DFT results

| Formula | System | Theory | Remark | Result |
|---|---|---|---|---|
| Al–Sc co-doped polar o-phase HfO2 (Pca2_1) with Al on 3.12% and Sc on 3.12% of cation sites, compensated by vacancies on 1.56% of O sites | stress-free, one quasi-random Hf30AlScO63 cell, lowest unconstrained path found for polarization reversal in 32 formula units | HSE06 on r²SCAN+rVV10 geometries | - | theoretical band gap E_g (at the transition state) 5.24 eV |
| gallium zinc oxide (amorphous, 1 Ga per 1 Zn) | Ga atom (bonded to 4 O; 2.76 Å from the defect) at interstitial H (charge -1; as a hydroxyl; nearest metals Ga at 2.4 Å, Zn at 2.4 Å, Ga at 2.7 Å, Ga at 2.8 Å and Ga at 2.8 Å) | LAK on r²SCAN geometries | such values missed their lab check; a learned potential made the glass; metals trap two of the electrons, and in HSE06 such forms are almost never as stable as charge +1; includes a lasting rearrangement of the glass | C_Q(⁷¹Ga) 16.5 MHz |
| SF6 on the dehydroxylated, siloxane-bridged α-quartz SiO2(0001) surface | coverage 0.70 per nm², intact | r²SCAN+rVV10 | - | sum of the net atomic Bader charges over the adsorbate -0.01 e; adsorption-induced vacuum level shift -0.02 eV |
| Hf(NMe2)4 adsorbed on bare NiAl(110) | coverage 1.08 per nm², intact | r²SCAN+rVV10 | this method missed its lab check | adsorption energy (negative if bound) -2.44 eV |